DFT results

## SnGe3(11-20) (space group R-3), 10.3 Å thick
HSE06 results
density of states within about 0.2 eV of the Fermi energy: 0.242 states/eV per atom

## Ta3Pt4, (110)-oriented film, ≈7 Å thick, Ta → Ti substitution at the outermost Ta sites
PBEsol results
density of states within about 0.2 eV of the Fermi energy: 0.599 states/eV per atom